Ga2 Mg1 Se1 Te3 in P1, no. 1 / r2SCAN+rVV10 and r2SCAN / electron Frohlich coupling: 0.535 / electron polaron binding: 15 meV / electron polaron mass: 0.44 m_e / mean longitudinal polar phonon: 28 meV
Ba(OH)Cl in Pnma, holes / HSE06 with spin–orbit coupling / Seebeck coefficient at 900 K (doping 1e+18 per cm³): 816 μV/K / Seebeck coefficient at 900 K (doping 1e+19 per cm³): 618 μV/K / Seebeck coefficient at 900 K (doping 1e+20 per cm³): 420 μV/K / Seebeck coefficient at 900 K (doping 1e+21 per cm³): 223 μV/K
cadmium selenite (CdSeO3) in Pnma, no. 62, temp. 600 K / r2SCAN / lattice thermal conductivity: 2.0 W/(m K) / isotopically pure lattice thermal conductivity: 2.1 W/(m K) / lattice thermal conductivity in 100 nm grains: 1.8 W/(m K) / lattice thermal diffusivity: 0.72 mm²/s / isochoric heat capacity: 2.83 MJ/(m³ K) / heat capacity weighted anharmonic linewidth percent of frequency: 7.3
Bi1 O6 Sc1 Te1 in P-31c, no. 163, temp. 600 K / r2SCAN / frequency below which heat is carried in 100 nm grains (50%): 76 cm-1 / frequency below which heat is carried in 100 nm grains (90%): 455 cm-1